compound	symmetry	case	functional	remark	result
Ti$_{9}$Nb	P$\bar{6}$m2, no. 187	at 5 GPa	PBEsol	-	volume 16 Å³ per atom
Bi$_{2}$V$_{4}$O$_{11}$	C2/m, no. 12	-	r2SCAN	-	total magnetic moment per atom 0.1 μ_B/atom
MgSnCd$_{2}$Se$_{4}$	C2/m, no. 12	at 12 GPa	r2SCAN	-	unit-cell edge length a 12.74 Å; cell parameter along the b axis 3.873 Å; cell parameter along the c axis 6.743 Å; volumetric mass density 6.939 g cm⁻³; ⟨d$_{NN}$⟩ 2.697 Å; ⟨d⟩ from the Se site to its 6 NNs 2.738 Å
ordered Ge$_{0.5}$Si$_{0.5}$O$_{2}$	Cmmm, no. 65	[010] axis strained uniaxially by +2%	GW (G₀W₀@PBEsol)	-	computed minimum vertical band gap 4.875 eV
cadmium iodide	-	nanosheet	PBE	-	effective mass of electrons 0.49 mₑ
Cu$_{2}$HgSiSe$_{4}$	I$\bar{4}$, no. 82	-	r2SCAN+rVV10	doubtful: it includes the strain energy of another functional's geometry	enthalpy of formation -0.3 eV atom⁻¹
collapsed tetragonal Ca122	-	-2.4% equibiaxial strain in (110), other strain components zero	PET-OMat-S (machine-learned potential)	-	lowest ω$_{opt}$(Γ) (< 0 if imaginary) 155.4 1/cm
NaYAsBr	P4/mmm, no. 123	-2% equibiaxial strain in (001)	optB88-vdW	doubtful	density of states within about 0.2 eV of the Fermi energy 0.030 states/eV per atom